crystal  space group  system  method  remark  result
Au8Rh  I4/mmm, no. 139  -3% axial strain in the [001] direction  DFT-PBEsol  -  density of states within about 0.2 eV of the Fermi energy 0.540 states/eV per atom; E(ε) − E(0) 1.373 meV/atom; stress along the uniaxial loading direction (positive for tension) -0.844 GPa
MgHg2Te3  I4/mmm, no. 139  -  DFT (r2SCAN)  -  density of states within about 0.2 eV of the Fermi energy 0.350 states/eV per atom
PdHf5  Cmmm, no. 65  +1% axial strain in the [100] direction  r²SCAN+rVV10  -  density of states within about 0.2 eV of the Fermi energy 1.136 states/eV per atom
ZnFe2Se4  C2/m  -  DFT (r2SCAN)  doubtful: the cell isn't fully relaxed  density of states within about 0.2 eV of the Fermi energy 0.798 states/eV per atom; spin polarization around the Fermi energy -3.88 %; largest local magnetic moment (spin contribution) 3.447 μ_B